Calculated properties

formula; symmetry; lab value; theory; remark; energy of formation [eV/atom]
Ni2InBi; P4mm; -; DFT-HSE06; -; 0.06
CdZnSeTe; R3m; -; PBEsol+D3(BJ); -; -0.35
Pb2ZrTaO6; Fm-3m; -; DFT-HSE06; -; -2.25
CuCd2ScTe4; Ama2; -; DFT-r2SCAN; -; -0.65
In3Al3P4As2; P3m1; -; rSCAN; doubtful: it includes the strain energy of another functional's geometry; -0.52
Sc4P3S; Cmmm; -; DFT-r2SCAN; -; -1.88
SbSeCl; C2; -; SG4; doubtful: it includes the strain energy of another functional's geometry; -0.38
Ca2IrAlO6; C2/m; -; MACE-MPA-0 (machine-learned potential); -; -2.37
Fe2Pd5; C2/c; -; MACE-MPA-0 (machine-learned potential); -; -0.08
AsCu3; Pm-3m; AsCu3 (phase not stated): formation enthalpy = -0.0304 eV/atom (298 K); rev-vdW-DF2; -; 0.04
Fe3Pd3Pt2; Pmmm; -; SevenNet-0 (machine-learned potential); -; -0.12
C10H18Br2N4O2Sn; P-1; -; GAM; doubtful: it includes the strain energy of another functional's geometry; -0.32